Calculated properties

amorphous Ga-Zn-O with Ga:Zn = 1:5, O atom (neighbours Ga at 1.82 Å (which has 4 O), Zn at 1.93 Å (4 O), Zn at 1.96 Å (3 O); 2.5 Å from the defect) at an O vacancy (charge 0; the missing O was bonded to 1 Ga and 3 Zn; nearest metals Zn at 1.5 Å, Zn at 1.6 Å, Zn at 1.6 Å, Ga at 2.6 Å and Zn at 3.2 Å) | LAK with a full core hole on r2SCAN geometries (remark: such values missed their lab check; a learned potential made the glass) | ΔE_onset (O K-edge XAS, relative to the same atom without the defect): -0.60 eV | E_centroid(with defect) − E_centroid(without defect) for the same atom's O K-edge absorption: 0.06 eV
gaseous InBr3(OMe2), name: tribromo(dimethyl ether)indium | binary-encounter-Bethe (BEB) theory on Hartree-Fock orbitals with an ωB97M-V threshold (remark: this method missed its lab check) | peak value of the total electron ionisation cross-section Q_ion: 22.1 Å²
gaseous InCl2(hmds), name: (bis(trimethylsilyl)amido)dichloroindium | G0W0@ωB97X-D3(BJ)//ωB97X-D3(BJ) | ionisation energy of occupied level 1, counted from the highest, degenerate levels grouped: 9.3 eV
Mg1 O2 Zn1 (Pmc2_1, no. 26), Mo_Zn defect, alloy with ordered site occupancies | r2SCAN with HSE06 band edges (remark: less sure for a partly filled d or f shell; an unsure finite-size correction; the host's gap may be too narrow) | (+4/+3) charge transition level above the VBM: 0.42 eV | (+4/+3) charge transition level below the CBM: 3.44 eV | (+3/+2) charge transition level above the VBM: 1.34 eV | (+3/+2) charge transition level below the CBM: 2.52 eV